compound, case, method, remark, result
Si(100)(2×1) saturated with one NH2/H pair per dimer (all NH2 on one side of the row), "butanethiol adsorbed, 1.18 nm² cell", r2SCAN+rVV10, -, "supercell dipole moment change due to adsorption, positive when the positive end points to the vacuum 0.07 e Å; zero-point energy correction to the adsorption energy 0.02 eV; harmonic adsorption entropy at 250 °C and 1 bar -160 J/(mol K)"
amorphous Si3N4 with 4.3 NH2 and 4.3 NH per nm², "bis(tert-butylimido)bis(dimethylamido)molybdenum adsorbed, 2.33 nm² cell", r2SCAN+rVV10, one patch of a glass that a learned potential made; the slab has a lower form, "supercell dipole moment change due to adsorption, positive when the positive end points to the vacuum -0.17 e Å; zero-point energy correction to the adsorption energy 0.03 eV; harmonic adsorption entropy at 250 °C and 1 bar -213 J/(mol K)"
amorphous SiO2 with 4.1 OH per nm², "SnCl4 adsorbed, 1.45 nm² cell", r2SCAN+rVV10, one patch of a glass that a learned potential made; the slab has a lower form, "supercell dipole moment change due to adsorption, positive when the positive end points to the vacuum -0.04 e Å; zero-point energy correction to the adsorption energy 0.01 eV; harmonic adsorption entropy at 250 °C and 1 bar -159 J/(mol K)"
bare Mo(110), "methanesulfonic acid adsorbed, 1.12 nm² cell", r2SCAN+rVV10, "a lower, reacted state exists", "supercell dipole moment change due to adsorption, positive when the positive end points to the vacuum 0.88 e Å; ΔΦ -1.44 eV; zero-point energy correction to the adsorption energy -0.05 eV; harmonic adsorption entropy at 250 °C and 1 bar -175 J/(mol K)"
clean Cu(111) surface, "butylsilane adsorbed, 0.88 nm² cell", r2SCAN+rVV10, -, "supercell dipole moment change due to adsorption, positive when the positive end points to the vacuum 0.38 e Å; ΔΦ -0.78 eV; zero-point energy correction to the adsorption energy -0.08 eV; harmonic adsorption entropy at 250 °C and 1 bar -188 J/(mol K)"
TiN(100) (clean surface), "butylsilane adsorbed, 1.16 nm² cell", r2SCAN+rVV10, -, "supercell dipole moment change due to adsorption, positive when the positive end points to the vacuum -0.05 e Å; ΔΦ 0.04 eV; zero-point energy correction to the adsorption energy 0.04 eV; harmonic adsorption entropy at 250 °C and 1 bar -217 J/(mol K)"
clean W(110) surface, "WOCl4 adsorbed, 1.13 nm² cell", r2SCAN+rVV10, the adsorbed molecule has a nearly broken bond, "supercell dipole moment change due to adsorption, positive when the positive end points to the vacuum -0.18 e Å; ΔΦ 0.28 eV; zero-point energy correction to the adsorption energy 0.00 eV; harmonic adsorption entropy at 250 °C and 1 bar -197 J/(mol K)"